DFT results

rigid-ion Morse (force field) predicts that Li₂O [Pn3̄m, #224] has a wavenumber of the lowest-lying optical phonon at the Brillouin zone centre (negative if imaginary) of -61.01 cm⁻¹. CHGNet 0.3.0 (machine-learned potential) gives Co₂O₃Sr [Cmmm, #65] (remark: doubtful: it relaxed to a cell whose proportions differ from the given one's by over 8%) a wavenumber of the lowest-lying optical phonon at the Brillouin zone centre (negative if imaginary) of 76.74 cm⁻¹. Measurements on unstrained LiNbO3 (R3c) find an electronic permittivity of 4.5 (single crystal, at 1060 nm, square of refractive index at 1.06 um), a refractive index of 2.23 and a size of the birefringence of 0.09 (single crystal, at 589 nm). DFT (PBEsol) predicts that trigonal LiNbO₃ (under uniaxial strain of -0.8% in the [0001] direction) has a wavenumber of the lowest-lying optical phonon at the Brillouin zone centre (negative if imaginary) of 148.3 cm⁻¹, a mean high-frequency relative permittivity of 5.509, an orientationally averaged refractive index in the long-wavelength limit of 2.347 and a birefringence Δn (ne − no) of -0.042. DFT (PBE) gives AsGa₃Sb₂ [I4̄m2, #119] (at the lattice parameters of In₃AsSb₂) a wavenumber of the lowest-lying optical phonon at the Brillouin zone centre (negative if imaginary) of 54.91 cm⁻¹. DFT (PBE) predicts that Co2RuSi [Fm-3m] has a wavenumber of the lowest-lying optical phonon at the Brillouin zone centre (negative if imaginary) of 200.8 cm⁻¹. DFT (r2SCAN) gives Ti3Bi [P63/mmc] (remark: doubtful: differences from other cells or methods may come from unequal k-meshes, smearings or other settings) a wavenumber of the lowest-lying optical phonon at the Brillouin zone centre (negative if imaginary) of 17.59 cm⁻¹. DFT (PBEsol) predicts that PbS₂Zn [R3̄m, #166] has a wavenumber of the lowest-lying optical phonon at the Brillouin zone centre (negative if imaginary) of 22.73 cm⁻¹. DFT (PBEsol) gives L11 NiCu [R-3m] (at 1.5 GPa) a wavenumber of the lowest-lying optical phonon at the Brillouin zone centre (negative if imaginary) of 139.8 cm⁻¹.